Calculated properties

rev-vdW-DF2 gives a neutral Si vacancy (site 2 of 3) in trigonal ordered Ge₀.₆₂₅Si₀.₃₇₅ [P3m1] (32-atom cell, Si-rich) (remark: doubtful: it includes the strain energy of another functional's geometry) a formation energy of 1.93 eV.
DFT-PBE predicts that C incorporated on the N sublattice (site 2 of 4) in orthorhombic ordered Ta₀.₅Nb₀.₅N [Pmm2] (1 in 12) (remark: doubtful) has a density of states within about 0.4 eV of the Fermi level of 0.190 states/eV per atom.
DFT-PBE gives a (100)-oriented β-gallium sesquioxide surface (6.1 Å film) a surface energy of 0.42 J/m².
PET-OMat-S (machine-learned potential) gives a neutral Te vacancy (next to 2 Li, 3 Ta and 7 Te) in monoclinic LiAgTa₂Te₆ [C2/m] (30-atom cell, from the pure elements) a formation energy of 1.10 eV.
WC predicts that the (111) surface of diamond cubic Si [Fd-3m] (15.7 Å film, hydrogen-capped) has an electron affinity of 3.91 eV.
In experiments on LaSn3 (Pm-3m), a = 4.77 Å (L1_2). DFT-PBEsol gives L12 lanthanum tristannide a lattice constant a of 4.732 Å.
Experiment gives Cd (hexagonal close-packed, P63/mmc) a work function of 4.07 eV (photoelectric). revPBE+D3(BJ) predicts that a (001)-oriented face-centered cubic elemental cadmium surface (11.3 Å film) has a work function of 3.97 eV.
DFT-PBE predicts that a neutral W vacancy (site 1 of 2) in orthorhombic ordered W₀.₇₅Mo₀.₂₅Si₂ [Cmmm] (36-atom cell, from the pure elements) has a formation energy of 3.15 eV.
DFT-PBEsol gives the (11-20) surface of Ga2NAs [P3m1] (7.1 Å film) a calculated smallest direct gap of 0.622 eV.
DFT-PBEsol predicts that cubic RbKNiF₆ [F-43m] has a volume of 15.6 Å³ per atom.
DFT-r2SCAN gives neutral Hf on the Cu site in MoSi2-type Hf₂Cu [I4/mmm] (under -1% of biaxial strain in the (001) plane, 27-atom cell) a density of states within about 0.4 eV of the Fermi level of 0.726 states/eV per atom.
DFT-PBE gives neutral Al on the Ga site (site 1 of 2) in triclinic ordered Ga₀.₄Al₀.₆As [P1] (30-atom cell, from the pure elements) (remark: doubtful: it includes the strain energy of another functional's geometry) a formation energy of -0.30 eV.